DFT results

At the rVV10 level, rhombohedral ZrTe₂ (R-3m) (P = 4.5 GPa) shows a near-Fermi-level density of states (DOS, window half-width ≈ 0.2 eV) of 0.340 states/eV per atom and a mean Fermi velocity ⟨vF⟩ of 5.664 10⁵ m/s. At the r2SCAN level, cubic ZrCoCuZn (F-43m) shows a crystallographic density Dx of 7.962 g/cm3, a nearest-neighbor distance averaged over all atoms of 2.664 Å, an a-axis lattice constant of 6.152 Å and an average nearest-neighbor distance at the 8-coordinate Cu site of 2.664 Å. At the HISS level, monoclinic BaSr₃Mg₂As₄ (Cm) shows a calculated bandgap of 1.98 eV. At the HSE06 level, trigonal BaScHg₂Al₂ (P-3m1) shows a mean atomic volume of 25.3 A^3/atom. According to PBEsol, orthorhombic Zr₅Al (Cmmm) has a near-Fermi-level density of states (DOS, window half-width ≈ 0.2 eV) of 1.080 states/eV per atom, a VRH shear modulus G of 35.28 GPa, a Young's modulus (Voigt–Reuss–Hill average) of 94.90 GPa, a polycrystalline Poisson's ratio ν (Hill average) of 0.345, a longitudinal wave speed cL in a polycrystal of 4.840 km s⁻¹ and an isotropic aggregate VS of 2.356 km s⁻¹. At the r2SCAN level, rhombohedral NaBiS₂ (R-3m) shows a mean atomic volume of 23.9 A^3/atom. According to vdW-DF-C09, cubic CH₄ (I-43m) has a frequency of the lowest Γ-point optical mode (negative values denote imaginary frequencies) of 240.7 cm⁻¹. According to r2SCAN+SOC, monoclinic ScInZr₄N₆ (C2/m) (remark: doubtful: it includes the strain energy of another functional's geometry) has a ScZr₂N₃–InZr₂N₃ mixing energy (P-3m1 endmembers as reference) of 20.69 meV per atom. At the HSE06 level, Au2In2BiSb (P-4m2) shows a bulk elastic modulus of 71 GPa. At the LAK level, orthorhombic Mn₂FeNi (Pmm2) (P = 6 GPa) shows a mean atomic volume of 10.4 A^3/atom. According to HSE06, Zr2HfNbSe8 (C2/m) (+2% biaxial strain in the (100) plane, other dimensions held) has a near-Fermi-level density of states (DOS, window half-width ≈ 0.4 eV) of 0.315 states/eV per atom. At the HSE06 level, orthorhombic Sr₂MgP₂ (Cmc2₁) shows a calculated smallest valence-to-conduction band gap at the same k-point of 2.225 eV. At the r2SCAN level, monoclinic SrZn₂F₆ (C2/m) (ε_biax = -2.4% in the (001) plane) (remark: without LO-TO splitting) shows a top zone-centre optical mode of 485 cm⁻¹. At the HSE06+D3 level, orthorhombic AuS₂Cl (C222₁) shows a calculated bandgap of 1.74 eV. At the vdW-DF-cx level, cubic NaGaH₄ (F-43m) shows a frequency of the lowest Γ-point optical mode (negative values denote imaginary frequencies) of -381.3 cm⁻¹. According to PBEsol, rhombohedral AuInGe₂O₆ (R3) (remark: without LO-TO splitting) has a top zone-centre optical mode of 628 cm⁻¹.